DFT results

- YNbO₄ (P2₁, no. 4): PBE mean distance from Nb to its 7 nearest neighbours 2.090 Å